[rev-vdW-DF2//r2SCAN+rVV10] (101) surface of α-cristobalite SiO2 with 4.9 fluorine atoms per square nanometer, etch step (*O)3SiF + Cl(g) → (*O)2SiClF + *O• (Cl• breaking the Si-O back bond, from the Si side), 1.63 nm² supercell (remark: r2SCAN+rVV10 missed its lab check on barriers; a lower path may exist; semilocal DFT tends to lower or remove radicals' barriers; without the halogen atom's spin-orbit coupling): transition-state energy relative to the separated reactants = 0.98 eV
[HSE06-D3(BJ)//r2SCAN+rVV10] bare (0001) surface of α-Al2O3, reaction CCTBA → CO* + C11H10Co2O5* (dissociative adsorption), surface cell area 1.37 nm² (remark: r2SCAN+rVV10 missed its lab check on barriers; a lower path may exist; its electronic state is in doubt): transition-state energy relative to the separated reactants = 0.07 eV, reverse reaction barrier = 0.50 eV
[r2SCAN+rVV10] clean (0001) facet of Ru, reaction [C4H11O3P]* + Ru(PhEt)(Et-chd) → [C4H11O3P]Ru(PhEt)* + Et-chd (Ru(PhEt)(Et-chd) = (1-ethyl-1,4-cyclohexadiene)(ethylbenzene)ruthenium) at a full inhibitor layer of butylphosphonic acid (bound by BuPO3H2 → PC4H10O3* + ½ H2; 5.7 per nm²), less one molecule per cell,, 1.57 nm² surface unit cell (remark: not checked against measurements; from a constrained structure, not a true saddle; the reference layer relaxed to a lower form): transition-state energy relative to the separated reactants = 4.28 eV, surface reaction barrier starting from the adsorbed state = 5.06 eV
[r2SCAN+rVV10] clean (110) facet of W, reaction Mo(NMe2)4 → C8H23MoN4* + H* (by C-H scission; Mo(NMe2)4 = tetrakis(dimethylamido)molybdenum) at a full inhibitor layer of butanethiol (bound by BuSH → C4H9* + S* + ½ H2; 2.7 per nm²), 1.48 nm² surface unit cell (remark: not checked against measurements): transition-state energy relative to the separated reactants = 0.36 eV, surface reaction barrier starting from the adsorbed state = 1.33 eV, ΔETS = ETS(with inhibitor) − ETS(without inhibitor), best site on each surface = 4.75 eV, reaction energy from the separated reactants to the adsorbed products = -0.53 eV
[optB88-vdW//r2SCAN+rVV10] amorphous Si3N4 with 4.3 NH2 and 4.3 NH per nm², reaction [C5H9O2]* + MoCl5 → Cl* + [C5H9O2]MoCl4 at a full inhibitor layer of pivalic acid (bound by tBuCOOH + NH2* → C5H9O2* + NH3; 3.4 per nm²), 1.16 nm² cell (remark: not checked against measurements; from a constrained structure, not a true saddle; its edge-sharing tetrahedra may be unusually reactive; one patch of a glass that a learned potential made; the slab has a lower form): transition-state energy relative to the separated reactants = 5.00 eV, surface reaction barrier starting from the adsorbed state = 5.69 eV